First-principles data

Calculations on the band of the rock of SiH2 bonded to two O (mixed with the skeletal bend at SiH2 bonded to two O; one mode per cell) at the reacting site after the step O-SiH2(NEt2)* + H2O → O-SiH2(OH)* + HNEt2 (earlier: SiH2(NEt2)2 binds at O-H and loses NEt2 as HNEt2) on amorphous InGaZnO₄ slab bearing 6.9 OH per square nanometer of surface (in-plane cell area of 1.2 nm²) with DFT-PBEsol (remark: not checked against measurements; one small patch, and a learned potential made the glass; the product may have lower forms) yield an integrated IR absorption intensity per cell, polarised along the surface normal of 34 km/mol.

With rev-vdW-DF2//r2SCAN+rVV10, we obtain for the etch step *RuCl + *Cl → RuCl2(g) (the Ru is an adatom, and takes Cl from the terrace) on Ru(10-10) with 1.1 Cl per nm² on its terrace (0.92 nm² cell) (remark: not checked against measurements; its electronic state is in doubt; r2SCAN+rVV10's magnetism here may be an artefact; the saddle may be that of another motion) an activation energy of 0.45 eV and a reverse barrier from the adsorbed products of 0.13 eV.

Calculations on gaseous SiFI (name: fluoroiodosilylene) with binary-encounter-Bethe (BEB) theory on G0W0 levels//ωB97X-D3(BJ) (remark: not checked against measurements) yield an electron energy at the ionization cross section maximum of 62 eV.

Calculations on Tc on Ti's site in rutile TiO2 [P42/mnm] (net spin 2 μB at charge +1 and 3 μB at charge 0) with HISS (remark: the carrier changes its orbital on the way; depends on the cell's size; the host also self-traps holes; such barriers missed their lab check, and real ones can be far lower) yield a Marcus barrier height for hole trapping at the defect with charge 0 of 0.08 eV.

With HSE06 on r2SCAN geometries, we obtain for a Zn atom (bonded to 4 O; 2.80 Å from the defect) at interstitial H (charge +1; as a hydroxyl; nearest metals Ga at 2.4 Å, Zn at 2.7 Å, Ga at 2.8 Å, Zn at 2.8 Å and Ga at 3.4 Å) in amorphous gallium zinc oxide with an atomic Ga:Zn ratio of 1:1 (remark: such values missed their lab check; a learned potential made the glass) a C_Q(⁶⁷Zn) of -14.3 MHz.

With r2SCAN+rVV10, we obtain for the etch step COF2(g) → COF (on 1 Mg and 1 O) + F (on 2 Mg), with the surface's Mg-O parted (COF2 breaking its C-F bond) on bare MgO(100) (1.41 nm² cell) a calculated band gap of the thin slab before the reaction step, including surface states of 4.07 eV.

Calculations on the reaction O-GaMe2* + H2O2 → O-GaMe(OMe)* + H2O (oxidant's insertion; following O-H* + GaMe3 → O-GaMe2* + CH4; the grafted Ga is bonded to one O and one OH of the surface) on hydroxylated β-Ga₂O₃(010) surface (5.8 terminal OH nm⁻², 5.8 bridging OH nm⁻²) (A = 1.37 nm² per surface cell) with r2SCAN+rVV10 yield a Ga-O internuclear distance across the new bond in the optimized product structure of 1.87 Å and a C-O internuclear distance across the new bond in the optimized product structure of 1.43 Å.

With DFT-HSE06, we obtain for C on O's site next to Y on Al's site in alpha-Al2O3 [R-3c] (charge -1, spin 1/2, about C1 symmetry, nucleus: Al with 5 O at 1.88 to 2.09 Å and 1 C at 1.96 Å, 1.96 Å from the atom with the most spin) (remark: the isotropic part lacks core polarization) an isotropic ²⁷Al HFCC of -21.5 MHz and a ²⁷Al dipolar hyperfine coupling b (A∥ = a_iso + 2b) of 2.28 MHz.